## single chlorine solute atom on a substitutional site 2.3 Å below the (111) surface of palladium
rev-vdW-DF2 results
perpendicular height of chlorine measured from the outermost atoms of the clean surface: -2.55 Å
Cl off-centering distance: 0.29 Å
Cl–Pd NN distance: 2.56 Å
QTAIM charge of Cl: -0.31 e
greatest distance moved by a host atom: 0.05 Å

## NiAl(110) slab with one Cl atom substituted at the Ni site 0.2 Å below its Al/Ni-terminated surface, Cl relaxes off the site
rev-vdW-DF2 results
perpendicular height of chlorine measured from the outermost atoms of the clean surface: 1.58 Å
Cl off-centering distance: 2.36 Å
Cl–Al NN distance: 2.29 Å
Cl–Ni NN distance: 2.38 Å
QTAIM charge of Cl: -0.74 e
greatest distance moved by a host atom: 0.12 Å